Compound, Symmetry, Case, Method, Result
zinc orthosilicate-II, -, "manganese-on-zinc substitution, 1 out of 12", r2SCAN meta-GGA, net magnetic moment of the simulation cell (spin only) 5 μB; maximum local spin moment 4.231 μB
cotunnite HfO2, Pnma, "In substituting for Hf, 1 in 8", PET-OMat-S (machine-learned potential), ΔE_sub 7.7 eV